First-principles data

| crystal | space group | method | remark | result |
|---|---|---|---|---|
| SrRuN$_3$ | Cmcm | HSE06 | - | computed energy band gap 0.0 eV |
| FeCoNi3 | R3m | BEEF-vdW | doubtful: it includes the strain energy of another functional's geometry | formation enthalpy 0.0 eV/atom |
| ordered ZnS$_{0.5}$Te$_{0.5}$ | I$\bar{4}$2d | PBEsol | - | bulk modulus B$_0$ 62 GPa |
| LiTaSe3 | R3c | MACE-MPA-0 (machine-learned potential) | - | single-crystal elastic constant C11 58.81 GPa; single-crystal elastic constant C12 29.22 GPa; single-crystal elastic constant C13 25.94 GPa; single-crystal elastic constant C33 73.66 GPa; single-crystal elastic constant C44 2.41 GPa |